Simulation summary

trigonal Sb4NI (space group P3m1) by optB88-vdW -> electronic density of states near the Fermi level (within about 0.4 eV) 0.440 states/eV per atom